Within r²SCAN, InNpO6Rb2 (Fm-3m) is found to have a formation energy per atom of -2.30 eV atom⁻¹.

BeCl4GaK (P2_1/m) was studied in r²SCAN+rVV10 shifted to the HSE06 gap, where its refractive index n for 589 nm light polarised nearly normal to the b–c plane equals 1.82, its refractive index nb at 589 nm equals 1.84 and its 589 nm refractive index for polarization 4° off the c-axis equals 1.85.

Cs3F8K3Mg (R-3m) was studied in r²SCAN shifted to the HSE06 gap, where its lowest photon energy with direct absorption coefficient α_dir ≥ 1 μm⁻¹ equals 6.91 eV, its calculated absorption onset relative to the band gap equals 0.33 eV, its lowest photon energy with direct absorption coefficient α_dir ≥ 10 μm⁻¹ equals 9.21 eV, its optical absorption coefficient for vertical transitions at a wavelength of 589 nm equals 0.00 per μm and its ideal solar cell efficiency η (thickness L = 0.5 μm, direct absorption) equals 0.0 %.

Ba5O14P3 (P6_3/m) was studied in HSE, where its calculated band gap equals 2.53 eV.

Within r²SCAN, RuSi2Ti6 (P-62m) is found to have a minimum Ti–Ru interatomic distance of 2.48 angstrom and a minimum Ti–Si interatomic distance of 2.69 angstrom.

Co3SiZr4 (Pm) was studied in r²SCAN, where its avg. Bader charge (Zr) equals 1.38 e, its avg. Bader charge (Co) equals -1.36 e and its avg. Bader charge (Si) equals -1.44 e.

Within r²SCAN+rVV10, Hf2CBi2 (R-3m) is found to have a Hf 5d PDOS per atom integrated over occupied states of 2.9, a C 2p PDOS per atom integrated over occupied states of 3.3, a centroid of the occupied C 2p PDOS (EF = 0) of -4.00 eV, a Bi 6s PDOS per atom integrated over occupied states of 1.8, a centroid of the occupied Bi 6s PDOS (EF = 0) of -10.97 eV and a Bi 6p PDOS per atom integrated over occupied states of 3.2.

Within r²SCAN+U, BaMn3(P2O7)2 (P21/c) is found to have an electron effective mass of 0.49 m0.

AlAuLa2 (P2_1/m) was studied in r²SCAN, where its interband ε2 at 0.5 eV equals 54, its interband ε2 at 0.75 eV equals 40, its interband ε2 at 1 eV equals 35, its interband ε2 at 1.25 eV equals 32, its interband ε2 at 1.5 eV equals 26 and its interband ε2 at 2 eV equals 19.

CoFe5 (Cmmm) was studied in r²SCAN, where its mean atoms-in-molecules (AIM) basin volume for Fe equals 11.5 Å^3 and its mean atoms-in-molecules (AIM) basin volume for Co equals 12.0 Å^3.

Within r²SCAN, RaYbF5 (C2/c) is found to have an avg. Bader charge (Ra) of 1.78 e, an avg. Bader charge (Yb) of 2.35 e and an avg. Bader charge (F) of -0.83 e.

CK2N2 (C2/m) was studied in r²SCAN with spin–orbit coupling, where its r2SCAN band gap with spin-orbit coupling equals 3.87 eV.